crystal, space group, functional, excess enthalpy over a mechanical mixture of P42/mmc KAgC2 and P42/mmc KAuC2 [meV atom⁻¹]
K4AgAu3C8, Fmmm, DFT-PBEsol, -0.364
K2AgAuC4, Pmmm, DFT (r2SCAN), -0.606